First-principles data

Task: estimate the DFT-HSE06 result for orthorhombic Rb₂LiBi (#63).
Answer: lowest optical phonon frequency at Γ (imaginary shown as negative) 38.93 cm^-1

Task: estimate the DFT-HSE06 result for trigonal AlAsO₄ (#152).
Answer: theoretical electronic band gap 6.3 eV

Q: What does DFT-r2SCAN give for Sb3GaP4 (Pm)?
A: The atomic volume is 26 Å^3/atom.

Q: What does rVV10 give for triclinic Al₂SnSi₃O₁₁ (#1)?
A: The theoretical lowest direct bandgap is 2.046 eV.